First-principles data

rhombohedral AgLiCl2 (R-3m, No. 166), -0.5% uniaxial strain along [0001] | PBE+D3 | lowest optical phonon frequency at Γ (imaginary shown as negative) 74.83 cm⁻¹
hexagonal Sc2H3P3O9 (P63/m, No. 176), +1.2% biaxial strain in the (0001) plane | PBE | lowest optical phonon frequency at Γ (imaginary shown as negative) 78.61 cm⁻¹
GeSc2Se2Te2 (R3m) | rVV10 | lowest optical phonon frequency at Γ (imaginary shown as negative) 28.21 cm⁻¹
rhombohedral ZnCdGaAl3O8 (R3m, No. 160), +1.5% biaxial strain in the (0001) plane | MACE-MPA-0 (machine-learned potential) | lowest optical phonon frequency at Γ (imaginary shown as negative) 141.3 cm⁻¹
orthorhombic Ta3Mo5 (Pmmm, No. 47) | PET-MAD-S 1.6 (machine-learned potential) | lowest optical phonon frequency at Γ (imaginary shown as negative) 83.00 cm⁻¹
SiSe2 (P3121), +1% biaxial strain in the (0001) plane | PET-OMat-S+D3(BJ) (machine-learned potential) | lowest optical phonon frequency at Γ (imaginary shown as negative) 38.32 cm⁻¹
monoclinic Ti2ZrMoC4 (C2/m, No. 12) | MACE-MPA-0 (machine-learned potential) | lowest optical phonon frequency at Γ (imaginary shown as negative) 87.44 cm⁻¹
rhombohedral Ni4TiSi3 (R3, No. 146) | MACE-MPA-0 (machine-learned potential) | lowest optical phonon frequency at Γ (imaginary shown as negative) 83.25 cm⁻¹
rhombohedral GaB6P7 (R3m, No. 160) | PBEsol | lowest optical phonon frequency at Γ (imaginary shown as negative) 70.99 cm⁻¹
B20 CoSi (P213), -1% biaxial strain in the (001) plane | PBEsol | lowest optical phonon frequency at Γ (imaginary shown as negative) 207.9 cm⁻¹
cubic Sc3BSn (Pm-3m, No. 221) | PBE | lowest optical phonon frequency at Γ (imaginary shown as negative) 123.0 cm⁻¹
tetragonal TaRuCo2 (P4/mmm, No. 123) | PBEsol | lowest optical phonon frequency at Γ (imaginary shown as negative) 141.0 cm⁻¹
fluorite-type CoSi2 (Fm-3m, No. 225), +1% uniaxial strain along [111], other dimensions held | LDA | lowest optical phonon frequency at Γ (imaginary shown as negative) 341.0 cm⁻¹
orthorhombic Ti2PdCu (Pmm2, No. 25) | MACE-MPA-0 (machine-learned potential) | lowest optical phonon frequency at Γ (imaginary shown as negative) 81.68 cm⁻¹
orthorhombic TiTaNb2Co4 (Amm2, No. 38) | PET-OMat-S (machine-learned potential) | lowest optical phonon frequency at Γ (imaginary shown as negative) 109.0 cm⁻¹
rhombohedral ZnSiO3 (R32, No. 155) | PBEsol | lowest optical phonon frequency at Γ (imaginary shown as negative) 87.16 cm⁻¹
monoclinic Sc2ZnSiO6 (P21/c, No. 14) | SevenNet-0+D3(BJ) (machine-learned potential) | lowest optical phonon frequency at Γ (imaginary shown as negative) 107.6 cm⁻¹
rhombohedral Al3V3As8 (R3, No. 146) | PET-OMat-S (machine-learned potential) | lowest optical phonon frequency at Γ (imaginary shown as negative) 49.50 cm⁻¹
cubic MoIrSi (F-43m, No. 216) | PBE | lowest optical phonon frequency at Γ (imaginary shown as negative) 237.5 cm⁻¹
GaS, freestanding sheet, +0.8% uniaxial strain in its plane, at right angles to a shortest lattice vector | PBE | lowest optical phonon frequency at Γ (imaginary shown as negative) 68.27 cm⁻¹
PtO2, freestanding sheet | LDA | lowest optical phonon frequency at Γ (imaginary shown as negative) 507.8 cm⁻¹
trigonal Na3Cl2I (P-3m1, No. 164) | PBE | lowest optical phonon frequency at Γ (imaginary shown as negative) 57.52 cm⁻¹ | mean high-frequency relative permittivity 2.836
ScGaO3 (R32), +2.4% biaxial strain in the (0001) plane | PBE | lowest optical phonon frequency at Γ (imaginary shown as negative) 150.9 cm⁻¹
rhombohedral GaInN2 (R-3m, No. 166) | PBEsol | lowest optical phonon frequency at Γ (imaginary shown as negative) 126.4 cm⁻¹